Calculated properties

Formula & Symmetry & Case & Functional & Remark & Result \\
\hline
Zr3CuN & Cmcm & - & PBEsol & - & formation energy from the elements -0.9 eV atom⁻¹ \\
Ba1 Co1 O8 V2 & P$\bar{3}$ & - & PBEsol & doubtful & lowest Γ-point phonon frequency excluding acoustic modes (imaginary reported as negative) 75.72 cm⁻¹ \\
Ca1 H4 O4 P2 & C2/c & Cl-on-O substitution ($\mathrm{Cl_{O}}$) (2-fold site), 1-in-16 replacement & r²SCAN+D3(BJ) & - & theoretical widest band gap in the vicinity of the Fermi level 2.443 eV; theoretical energy of the lowest unoccupied state relative to the highest occupied state 1.691 eV \\
Hf1 N2 Sc1(110) & P4/mmm & 9.0 Å thin film & LDA & - & electronic density of states near the Fermi level (within about 0.2 eV) 0.190 states/eV per atom \\